Computed values

With r2SCAN+rVV10, we obtain for a La<sub>Co</sub><sup>0</sup> center in LaCoGa<sub>6</sub> (P4/mmm) (supercell size: 32 atoms, reference: pure elements) an energy of formation of 3.52 eV.

Calculations on a neutral Mo vacancy in Mo6SnSe8 (R-3) (30-atom cell, from the pure elements) with PBEsol yield an energy of formation of 2.33 eV.

With MACE-MPA-0 (machine-learned potential), we obtain for a neutral Hf vacancy (next to 6 Hf, 4 Ni and 5 Si) in Hf3PdNiSi3 (Amm2) (48-atom cell, from the pure elements) an energy of formation of 3.36 eV.

Calculations on a neutral Mo vacancy in CuMoO4 (Cmcm) (36-atom cell, from the pure elements) with r2SCAN+rVV10 yield an energy of formation of 10.05 eV.